Compound  Space group  Case  Method  Calculated band gap [eV]
orthorhombic CuSbTe2  Pnma  -  RPBE+D3  0.21
ordered MoSe0.5S1.5  -  sheet, in-plane εxx = εyy = +0.8%  DFT-PBE  1.47
ScInN2  C2/m  -  DFT-r2SCAN  1.67
CrGaS2Br2  -  sheet  DFT-HSE06  1.75